Simulation summary

formula	space group	case	method	remark	result	measured
AgS2	Pa-3, cubic	(001) surface, 9.2 Å thick film	HISS+SOC	doubtful: it includes the strain energy of another functional's geometry	surface energy γ 0.25 J/m^2	-
LaRhAl5	P4/mmm	Ga substituting for Al (3-fold site), 1 in 20	r²SCAN	-	ΔE_sub 0.05 eV	-
Co2LaZn5	Immm, orthorhombic	(010) surface, 10.8 Å thick film	GGA-PBEsol	-	surface energy γ 1.33 J/m^2	-
ScPtGa	P-6m2	Nb substituting for Sc, 1 in 12	r2SCAN+SOC	doubtful: the cells may differ in a second way, such as a distortion that only some of them made, so their differences needn't come from the stated change	average DOS within approximately ±0.4 eV of the Fermi level 0.504 states/eV per atom	-
Au5Cu	Cmmm, orthorhombic	(100) surface, 9.8 Å thick film	GGA-PBEsol	-	surface energy γ 1.31 J/m^2	-
MnP2Ti6	P31m, trigonal	vanadium substituting for titanium (12-fold site), substitution level 1/18	r²SCAN	-	average DOS within approximately ±0.4 eV of the Fermi level 0.932 states/eV per atom	-
Pu2O2S	P-3m1	-	GGA-PBEsol	-	length of lattice vector a 3.811 Å; lattice parameter c 6.540 Å	a = 3.93, c = 6.77 Å (Ce2O2S type)
Sc3Cu	Immm	(010) surface, 7.1 Å film	HISS	doubtful: it includes the strain energy of another functional's geometry	surface energy γ 1.21 J/m^2	-